{"formula": "the aqueous cleavage of the Mo-N bond of MoO2(OH)-NHMoO2OH (a cluster model of the oxidised surface of a nitride of Mo) by acid hydrolysis with H3O⁺", "case": "3 further explicit waters, etchant at 1 mol/L, hydrolysis", "xc": "ωB97M-V/C-PCM//B3LYP-D4", "remark": "this method missed its lab check; the change with temperature is unreliable; the metal has fewer neighbors than in many solids, so may react far more easily than its film; the metal may hold too few waters; ωB97M-V's barriers on metals are below measured ones; forms with a further bridge, which can be much lower, were left out", "common logarithm of the transition-state theory (TST) rate per bond per second in 1 molar etchant at 80 °C": 7.1, "common logarithm of the transition-state theory (TST) rate per bond per second in 1 molar etchant at 160 °C": 8.0}
{"formula": "aqueous cleavage of the Ge-O bond of Ge(GeH3)(OH)2-OGeH3 (a cluster model of germanium's native oxide) by acid hydrolysis with H3O⁺", "case": "3 additional explicit H₂O, etchant at 1 mol L⁻¹, associative reaction path", "xc": "ωB97M-V/C-PCM//B3LYP-D4", "remark": "this method missed its lab check; the change with temperature is unreliable; probably too high, as the hydronium must stay beside the bond", "common logarithm of the transition-state theory (TST) rate per bond per second in 1 molar etchant at 80 °C": 4.6, "common logarithm of the transition-state theory (TST) rate per bond per second in 1 molar etchant at 160 °C": 4.1}
{"formula": "the aqueous cleavage of the Ga-O bond of Ga(OH)2(H2O)-OSi(OH)3 (a cluster model of a silicate of Ga) by H3PO4", "case": "3 further explicit waters, etchant at 1 mol/L, a path on which the metal first binds the new group", "xc": "LC-ωPBE-D3(BJ)/SMD//B3LYP-D4", "remark": "this method missed its lab check; the change with temperature is unreliable; the metal has fewer neighbors than in many solids, so may react far more easily than its film; the metal may hold too few waters; ωB97M-V's barriers on metals are below measured ones; forms with a further bridge, which can be much lower, were left out", "common logarithm of the transition-state theory (TST) rate per bond per second in 1 molar etchant at 80 °C": 9.0, "common logarithm of the transition-state theory (TST) rate per bond per second in 1 molar etchant at 160 °C": 8.7}
{"formula": "the aqueous cleavage of the Si-N bond of Si(OH)3-NHSiH3 (a cluster model of silicon nitride) by F⁻", "case": "6 further explicit waters, etchant at 1 mol/L, associative path", "xc": "LC-ωPBE-D3(BJ)/SMD//B3LYP-D4", "remark": "this method missed its lab check; the change with temperature is unreliable; ωB97M-V's Si-N barriers are far below those from measured etch rates", "common logarithm of the transition-state theory (TST) rate per bond per second in 1 molar etchant at 80 °C": 4.0}
{"formula": "In-Sb bond oxidation in an aqueous medium with Br₂ as the oxidizing agent (InSb represented by an InCl₂(H₂O)-SbH₂ cluster)", "case": "stepwise oxidative pathway, 1 M etchant, 3 added explicit waters", "xc": "ωB97M-V/C-PCM//B3LYP-D4", "remark": "this method missed its lab check; the change with temperature is unreliable; rough, as its top isn't a saddle; the metal has fewer neighbors than in many solids, so may react far more easily than its film; the metal may hold too few waters; ωB97M-V's barriers on metals are below measured ones", "common logarithm of the transition-state theory (TST) rate per bond per second in 1 molar etchant at 80 °C": 8.7}
{"formula": "aqueous cleavage of the Si-O bond of SiF-O at a corner of the prism Si6O9, on the edge between its two triangles, whose other corners bear H (a cluster model of SiO2) by HF with H3O⁺", "case": "reactants plus 3 explicit H2O, preformed etchant complex conc. 1 M, associative mechanism", "xc": "r2SCAN-D4/SMD//B3LYP-D4", "remark": "this method missed its lab check; the change with temperature is unreliable", "common logarithm of the transition-state theory (TST) rate per bond per second with 1 molar pre-associated etchant at 80 °C": 1.5}
{"formula": "aqueous HF-assisted peracetic acid oxidation of the Ge-H bond of Ge(SiH₃)₃-H, a cluster model for SiGe", "case": "3 additional explicit water molecules, 1 M preassociated etchant, single-step oxidation", "xc": "PBE0-D3(BJ)/SMD//B3LYP-D4", "remark": "this method missed its lab check; the change with temperature is unreliable; B3LYP-D4 and ωB97M-V disagree, so the saddle may be misplaced; ωB97M-V's barriers for Ge and SiGe are far above those from measured etch rates", "common logarithm of the transition-state theory (TST) rate per bond per second with 1 molar pre-associated etchant at 80 °C": -3.0}
{"formula": "aqueous cleavage of the Sn-O bond of Sn(OH)3-OIn(OH)2(H2O) (a cluster model of an oxide of In, Ga, Zn or Sn, such as IGZO or ITO) by water", "case": "hydrolysis pathway, in pure water, 3 extra water molecules treated explicitly", "xc": "PBE0-D3(BJ)/SMD//B3LYP-D4", "remark": "this method missed its lab check; the change with temperature is unreliable; the metal has fewer neighbors than in many solids, so may react far more easily than its film; the metal may hold too few waters; ωB97M-V's barriers on metals are below measured ones; forms with a further bridge, which can be much lower, were left out", "log10 of the Eyring rate constant per bond (s⁻¹) in pure water at 160 °C": 7.5}
{"formula": "F⁻-induced cleavage of the Si-C bond of SiF₃-CH₂OH in water (cluster model of an as-deposited or plasma-treated low-k film)", "case": "3 additional explicit H₂O, etchant at 1 mol L⁻¹, associative reaction path", "xc": "DLPNO-CCSD(T)/CBS//B3LYP-D4 plus ωB97M-V/SMD solvation", "remark": "this method missed its lab check; the change with temperature is unreliable", "common logarithm of the transition-state theory (TST) rate per bond per second in 1 molar etchant at 80 °C": -7.1}
{"formula": "the aqueous cleavage of the Si-H bond of Si(OSiH3)3-H (a cluster model of silicon's native oxide) by water (helped by ethylenediamine)", "case": "3 further explicit waters, etchant at 1 mol/L, associative path", "xc": "ωB97M-V/SMD//B3LYP-D4", "remark": "this method missed its lab check; the change with temperature is unreliable", "common logarithm of the transition-state theory (TST) rate per bond per second in 1 molar etchant at 80 °C": 2.0}
{"formula": "Si-O scission by HOAc (aqueous, SiO₂ modeled as the cluster Si(OSiH₃)₂F-OSiH₃)", "case": "3 additional explicit H₂O, etchant at 1 mol L⁻¹, associative reaction path", "xc": "ωB97M-V/C-PCM//B3LYP-D4", "remark": "this method missed its lab check; the change with temperature is unreliable", "common logarithm of the transition-state theory (TST) rate per bond per second in 1 molar etchant at 80 °C": -0.6}
{"formula": "neutral aqueous hydrolysis of In(NH₂)₂(NH₃)–NHIn(NH₂)₂(NH₃) (a cluster mimicking InN) at the In–N bond", "case": "hydrolysis pathway, in pure water, 3 extra water molecules treated explicitly", "xc": "LC-ωPBE-D3(BJ)/SMD//B3LYP-D4", "remark": "this method missed its lab check; the change with temperature is unreliable; the metal has fewer neighbors than in many solids, so may react far more easily than its film; the metal may hold too few waters; ωB97M-V's barriers on metals are below measured ones; forms with a further bridge, which can be much lower, were left out", "log10 of the Eyring rate constant per bond (s⁻¹) in pure water at 80 °C": 6.3, "log10 of the Eyring rate constant per bond (s⁻¹) in pure water at 160 °C": 7.5}
{"formula": "Si–Si bond breaking by HF attack on Si(OH)₃-SiH₂SiH₃ in water (cluster model for Si)", "case": "3 additional explicit H₂O, etchant at 1 mol L⁻¹, associative reaction path", "xc": "r2SCAN-D4/SMD//B3LYP-D4", "remark": "this method missed its lab check; the change with temperature is unreliable", "common logarithm of the transition-state theory (TST) rate per bond per second in 1 molar etchant at 80 °C": 2.5}
{"formula": "cleavage of the Ti–O bond of the titanium silicate cluster model Ti(OSiH₃)₂(OH)-OSiH₃ by OH⁻ in water", "case": "reactants plus 3 explicit H2O, etchant conc. 1 M, hydrolysis route", "xc": "ωB97M-V/C-PCM//B3LYP-D4", "remark": "this method missed its lab check; the change with temperature is unreliable; the metal has fewer neighbors than in many solids, so may react far more easily than its film; the metal may hold too few waters; ωB97M-V's barriers on metals are below measured ones; forms with a further bridge, which can be much lower, were left out", "common logarithm of the transition-state theory (TST) rate per bond per second in 1 molar etchant at 80 °C": 9.6}
{"formula": "oxidative reaction of H₂O₂ with the Si–H bond of Si(SiH₃)(SnH₃)(OH)–H (a molecular model of SiGeSn) in aqueous medium", "case": "one-step oxidation, [etchant] = 1 M, 3 extra explicit H2O", "xc": "ωB97M-V/C-PCM//B3LYP-D4", "remark": "this method missed its lab check; the change with temperature is unreliable; a lower path may exist", "common logarithm of the transition-state theory (TST) rate per bond per second in 1 molar etchant at 80 °C": -9.5}
{"formula": "neutral aqueous hydrolysis of GeH₂F–SiH₃ (a cluster mimicking SiGe) at the Ge–Si bond", "case": "3 additional explicit water molecules, pure water, direct pathway without an adduct", "xc": "r2SCAN-D4/SMD//B3LYP-D4", "remark": "this method missed its lab check; the change with temperature is unreliable; ωB97M-V's barriers for Ge and SiGe are far above those from measured etch rates", "log10 of the Eyring rate constant per bond (s⁻¹) in pure water at 80 °C": -11.0, "log10 of the Eyring rate constant per bond (s⁻¹) in pure water at 160 °C": -8.0}
{"formula": "the aqueous cleavage of the Ge-Ge bond of Ge(GeH3)(OH)2-GeH3 (a cluster model of germanium) by water", "case": "2 further explicit waters, in pure water, direct path with no adduct", "xc": "r2SCAN-D4/SMD//B3LYP-D4", "remark": "this method missed its lab check; the change with temperature is unreliable; ωB97M-V's barriers for Ge and SiGe are far above those from measured etch rates", "log10 of the Eyring rate constant per bond (s⁻¹) in pure water at 80 °C": -8.2, "log10 of the Eyring rate constant per bond (s⁻¹) in pure water at 160 °C": -6.0}
{"formula": "In-As bond oxidation in an aqueous medium with H₂O₂ as the oxidizing agent (InAs represented by an In(OH)₂(H₂O)-AsH₂ cluster)", "case": "stepwise oxidative pathway, 1 M etchant, 3 added explicit waters", "xc": "r2SCAN-D4/SMD//B3LYP-D4", "remark": "this method missed its lab check; the metal has fewer neighbors than in many solids, so may react far more easily than its film; the metal may hold too few waters; ωB97M-V's barriers on metals are below measured ones", "common logarithm of the transition-state theory (TST) rate per bond per second in 1 molar etchant at 25 °C": 0.5}
{"formula": "aqueous reaction in which H₂SO₅ oxidizes the germanium cluster model Ge(GeH₃)₃-H at its Ge–H bond", "case": "3 additional explicit water molecules, 1 M preassociated etchant, single-step oxidation", "xc": "r2SCAN-D4/SMD//B3LYP-D4", "remark": "this method missed its lab check; the change with temperature is unreliable; B3LYP-D4 and ωB97M-V disagree, so the saddle may be misplaced; ωB97M-V's barriers for Ge and SiGe are far above those from measured etch rates", "common logarithm of the transition-state theory (TST) rate per bond per second with 1 molar pre-associated etchant at 80 °C": 3.3, "common logarithm of the transition-state theory (TST) rate per bond per second with 1 molar pre-associated etchant at 130 °C": 3.4}
{"formula": "the aqueous cleavage of the Si-N bond of Si(NH2)3-NH2 (a cluster model of silicon nitride) by HF2⁻", "case": "6 further explicit waters, etchant at 1 mol/L, associative path", "xc": "r2SCAN-D4/SMD//B3LYP-D4", "remark": "this method missed its lab check; the change with temperature is unreliable; ωB97M-V's Si-N barriers are far below those from measured etch rates", "common logarithm of the transition-state theory (TST) rate per bond per second in 1 molar etchant at 80 °C": 9.2}
{"formula": "aqueous-phase scission of the silicon–nitrogen bond in Si(NH₂)₃-N(CH₃)SiH₃ (a molecular model for SiCN) by H₃PO₄", "case": "3 additional explicit H₂O, etchant at 1 mol L⁻¹, associative reaction path", "xc": "PBE0-D3(BJ)/SMD//B3LYP-D4", "remark": "this method missed its lab check; the change with temperature is unreliable; probably overstates the barrier, as another protonated group would leave first; ωB97M-V's Si-N barriers are far below those from measured etch rates", "common logarithm of the transition-state theory (TST) rate per bond per second in 1 molar etchant at 80 °C": 5.2, "common logarithm of the transition-state theory (TST) rate per bond per second in 1 molar etchant at 160 °C": 6.5}
{"formula": "aqueous-phase oxidation of the germanium–silicon bond in Ge(OH)₃-SiH₃ (a model cluster for SiGe) using H₂O₂ as the oxidant along with NH₃", "case": "multi-step oxidation pathway, 3 extra explicit waters, 1 mol L⁻¹ pre-associated etchant", "xc": "ωB97M-V/C-PCM//B3LYP-D4", "remark": "this method missed its lab check; the change with temperature is unreliable; ωB97M-V's barriers for Ge and SiGe are far above those from measured etch rates", "common logarithm of the transition-state theory (TST) rate per bond per second with 1 molar pre-associated etchant at 80 °C": 3.1}
{"formula": "aqueous cleavage of the Si-C bond of Si(OH)F2-CH2SiH3 (a cluster model of SiC or SiCO) by water (helped by ethylenediamine)", "case": "3 additional explicit H₂O, etchant at 1 mol L⁻¹, associative reaction path", "xc": "ωB97M-V/C-PCM//B3LYP-D4", "remark": "this method missed its lab check; the change with temperature is unreliable", "common logarithm of the transition-state theory (TST) rate per bond per second in 1 molar etchant at 80 °C": -7.6}
{"formula": "HOCl-induced Ge–Ge bond oxidation in a GeH₂(GeH₃)-GeH₃ cluster modeling elemental Ge under aqueous conditions", "case": "one-step oxidation, [etchant] = 1 M, 3 extra explicit H2O", "xc": "r2SCAN-D4/SMD//B3LYP-D4", "remark": "this method missed its lab check; the change with temperature is unreliable; B3LYP-D4 and ωB97M-V disagree, so the saddle may be misplaced; only the oxidant's O transfer was searched, and its Cl transfer may be much faster; ωB97M-V's barriers for Ge and SiGe are far above those from measured etch rates", "common logarithm of the transition-state theory (TST) rate per bond per second in 1 molar etchant at 80 °C": -1.4}
{"formula": "the aqueous oxidation of the Si-H bond of SiF3-H by H2SO5", "case": "3 further explicit waters, etchant at 1 mol/L, its parts already together, multistep oxidation", "xc": "r2SCAN-D4/SMD//B3LYP-D4", "remark": "this method missed its lab check; the change with temperature is unreliable", "common logarithm of the transition-state theory (TST) rate per bond per second with 1 molar pre-associated etchant at 80 °C": 4.0, "common logarithm of the transition-state theory (TST) rate per bond per second with 1 molar pre-associated etchant at 130 °C": 4.0}
{"formula": "Si(SiH₃)F₂-H cluster (silicon model) with its Si-H bond oxidized by H₂O₂ and F⁻ in aqueous solution", "case": "multi-step oxidation pathway, 3 extra explicit waters, 1 mol L⁻¹ pre-associated etchant", "xc": "r2SCAN-D4/SMD//B3LYP-D4", "remark": "this method missed its lab check; the change with temperature is unreliable", "common logarithm of the transition-state theory (TST) rate per bond per second with 1 molar pre-associated etchant at 80 °C": 6.6}
{"formula": "Ga-N scission by HOAc (aqueous, GaN modeled as the cluster Ga(OH)₂(H₂O)-NHGa(OH)₂(H₂O))", "case": "1 M etchant, 3 more waters treated explicitly, bond from the metal to the incoming group forms first", "xc": "r2SCAN-D4/SMD//B3LYP-D4", "remark": "this method missed its lab check; the change with temperature is unreliable; the metal has fewer neighbors than in many solids, so may react far more easily than its film; the metal may hold too few waters; ωB97M-V's barriers on metals are below measured ones; forms with a further bridge, which can be much lower, were left out", "common logarithm of the transition-state theory (TST) rate per bond per second in 1 molar etchant at 80 °C": 4.7}
{"formula": "Si–O bond cleavage in Si(OH)₂F-OSiH₃ (a cluster model of SiO₂) by F⁻ in aqueous solution", "case": "2 additional explicit H₂O, etchant at 1 mol L⁻¹, associative reaction path", "xc": "DLPNO-CCSD(T)/CBS//B3LYP-D4 plus ωB97M-V/SMD solvation", "remark": "this method missed its lab check; the change with temperature is unreliable", "common logarithm of the transition-state theory (TST) rate per bond per second in 1 molar etchant at 80 °C": 4.8}
{"formula": "GeH(OH)₂-GeH₃/H2O etch reaction (germanium cluster model, Ge-Ge bond breaking, NH₃-assisted, aqueous)", "case": "3 additional explicit H₂O, etchant at 1 mol L⁻¹, associative reaction path", "xc": "LC-ωPBE-D3(BJ)/SMD//B3LYP-D4", "remark": "this method missed its lab check; the change with temperature is unreliable; ωB97M-V's barriers for Ge and SiGe are far above those from measured etch rates", "common logarithm of the transition-state theory (TST) rate per bond per second in 1 molar etchant at 80 °C": -5.6}
{"formula": "the aqueous cleavage of the Zn-O bond of Zn(OH)(H2O)2-OIn(OH)2(H2O) (a cluster model of an oxide of In, Ga, Zn or Sn, such as IGZO or ITO) by water", "case": "3 further explicit waters, in pure water, hydrolysis", "xc": "LC-ωPBE-D3(BJ)/SMD//B3LYP-D4", "remark": "this method missed its lab check; the change with temperature is unreliable; the metal has fewer neighbors than in many solids, so may react far more easily than its film; the metal may hold too few waters; ωB97M-V's barriers on metals are below measured ones; forms with a further bridge, which can be much lower, were left out", "log10 of the Eyring rate constant per bond (s⁻¹) in pure water at 80 °C": 6.3, "log10 of the Eyring rate constant per bond (s⁻¹) in pure water at 160 °C": 6.5}
{"formula": "aqueous oxidation of the Si-H bond of Si(OSiH3)2(SiH3)-H (a cluster model of silicon's native oxide) by peracetic acid with HF", "case": "multi-step oxidation pathway, 3 extra explicit waters, 1 mol L⁻¹ pre-associated etchant", "xc": "ωB97M-V/C-PCM//B3LYP-D4", "remark": "this method missed its lab check; the change with temperature is unreliable", "common logarithm of the transition-state theory (TST) rate per bond per second with 1 molar pre-associated etchant at 80 °C": -5.6}
{"formula": "the aqueous cleavage of the Si-O bond of Si(OSiH3)2(OH)-OH (a cluster model of SiO2) by F⁻ with NH4⁺", "case": "3 further explicit waters, etchant at 1 mol/L, its parts already together, associative path", "xc": "ωB97M-V/C-PCM//B3LYP-D4", "remark": "this method missed its lab check; the change with temperature is unreliable", "common logarithm of the transition-state theory (TST) rate per bond per second with 1 molar pre-associated etchant at 80 °C": 2.5}